| Compound | Space group | Functional | in-plane ρ0 × λ (⊥ c) [10⁻¹⁶ Ω m²] | out-of-plane (c-axis) ρλ product [10⁻¹⁶ Ω m²] |
|---|---|---|---|---|
| HfZrSiP | R3m | r²SCAN | 15.06 | 24.69 |